the gas-phase dissociation TiF4(PMe3) → TiF3(PMe3) + F was studied in PBE0-D3(BJ)//ωB97X-D3(BJ) (remark: not checked against measurements), where its D_0 equals 5.20 eV. Within r2SCAN+rVV10, a Sn atom (bonded to 4 Cl, and to N of the surface) of intact adsorbed SnCl4 on β-Si3N4(0001) termination carrying 6.0 NH2 + 6.0 NH per nm² (adsorbate coverage of 0.67 per nm²) is found to have a shortest Sn–Cl bond of 2.35 Å, a maximum Sn–Cl bond length of 2.42 Å, a d(Sn–N_surf) of 2.15 Å and a vertical position with respect to the top non-H surface atom prior to adsorption of 2.1 Å.